formula	space group	system	theory	remark	result
β-Si3N4	P63/m	Mg on Si's site, net spin 2 μB at charge 0 and 1 μB at charge -1	r2SCAN meta-GGA	depends on the cell's size; from an extrapolated curve; such barriers missed their lab check, and real ones can be far lower	classical capture barrier from the configuration-coordinate curves (hole capture at charge -1) 0.00 eV
monoclinic gallium oxide	-	C on the O site, 3-fold Ga-coordinated O site, mean distance 1.87 Å, total magnetic moment 0 μB for q = +2 and 1 μB for q = +1, metastable configuration for q = +2	r2SCAN meta-GGA	one charge is never the lowest (negative U); a lower electronic state was found; such barriers missed their lab check, and real ones can be far lower	classical capture barrier from the configuration-coordinate curves (electron capture at charge +2) 0.17 eV; Marcus capture barrier (electron capture at charge +2) 0.28 eV
ordered Hf0.5Zr0.5O2	Pc, #7	Ga on the Hf site, total spin moment of 1 μB in the 0 charge state and 0 μB in the -1 charge state	HSE06 hybrid DFT	the same atoms are lower as another defect; the host also self-traps holes; from an extrapolated curve; such barriers missed their lab check, and real ones can be far lower	classical capture barrier from the configuration-coordinate curves (hole capture at charge -1) 0.02 eV; Marcus capture barrier (hole capture at charge -1) 0.03 eV
monoclinic hafnium oxide	-	Mo interstitial, total magnetization (μB): 1 for q = +3, 2 for q = +2, metastable minimum for q = +2	HSE06 hybrid DFT	a lower electronic state was found; such barriers missed their lab check, and real ones can be far lower	classical capture barrier from the configuration-coordinate curves (electron capture at charge +3) 0.70 eV; Marcus capture barrier (electron capture at charge +3) 0.21 eV
Si (silicon)	-	H–S complex (H_i–S_Si), total spin moment of 0 μB in the +1 charge state and 1 μB in the 0 charge state	r2SCAN meta-GGA	depends on the cell's size; from an extrapolated curve; such barriers missed their lab check, and real ones can be far lower	classical capture barrier from the configuration-coordinate curves (electron capture at charge +1) 0.00 eV
monoclinic zirconia	-	W on the Zr site, total spin moment of 1 μB in the +1 charge state and 2 μB in the 0 charge state	HSE06 hybrid DFT	the host also self-traps holes; from an extrapolated curve; such barriers missed their lab check, and real ones can be far lower	classical capture barrier from the configuration-coordinate curves (hole capture at charge 0) 2.17 eV
GaN (gallium nitride)	-	W on the Ga site, total spin moment of 1 μB in the +2 charge state and 2 μB in the +1 charge state	r2SCAN meta-GGA	such barriers missed their lab check, and real ones can be far lower	classical capture barrier from the configuration-coordinate curves (electron capture at charge +2) 0.07 eV; Marcus capture barrier (electron capture at charge +2) 0.06 eV; Marcus capture barrier (hole capture at charge +1) 0.31 eV
4H-silicon carbide	-	Ni on the Si site, at the h site of Si, total magnetic moment 2 μ_B for q = 0 and 3 μ_B for q = -1	r2SCAN meta-GGA	such barriers missed their lab check, and real ones can be far lower	classical capture barrier from the configuration-coordinate curves (electron capture at charge 0) 1.90 eV; Marcus capture barrier (hole capture at charge -1) 0.26 eV
hexagonal La2O3	P-3m1	Al on La's site, net spin 1 μB at charge +1 and 0 μB at charge 0	HSE06 hybrid DFT	the host also self-traps holes; from an extrapolated curve; such barriers missed their lab check, and real ones can be far lower	classical capture barrier from the configuration-coordinate curves (hole capture at charge 0) 0.03 eV; Marcus capture barrier (hole capture at charge 0) 0.03 eV
InGaZnO4 (IGZO)	P2/m, #10	O–H complex (O_i–H_i), cation-ordered structure, total magnetic moment 0 μB for q = +1 and 1 μB for q = 0, metastable configuration at q = +1	HISS	a lower electronic state was found; one charge is never the lowest (negative U); one vibration describes it poorly; from an extrapolated curve; such barriers missed their lab check, and real ones can be far lower	classical capture barrier from the configuration-coordinate curves (electron capture at charge +1) 1.07 eV; Marcus capture barrier (electron capture at charge +1) 0.58 eV; Marcus capture barrier (hole capture at charge 0) 0.10 eV
bixbyite indium oxide	-	vacancy on the In sublattice, 6-fold O-coordinated In site, mean distance 2.18 Å, total magnetic moment 1 μB for q = -2 and 0 μB for q = -3, metastable configuration for q = -2	r2SCAN meta-GGA	one charge is never the lowest (negative U); the host also self-traps holes; from an extrapolated curve; such barriers missed their lab check, and real ones can be far lower	classical capture barrier from the configuration-coordinate curves (hole capture at charge -3) 0.49 eV
alpha-quartz silica	-	Zr on the Si site, total spin moment of 0 μB in the 0 charge state and 1 μB in the -1 charge state	r2SCAN meta-GGA	the same atoms are lower as another defect; from an extrapolated curve; such barriers missed their lab check, and real ones can be far lower	classical capture barrier from the configuration-coordinate curves (electron capture at charge 0) 0.37 eV; Marcus capture barrier (electron capture at charge 0) 0.36 eV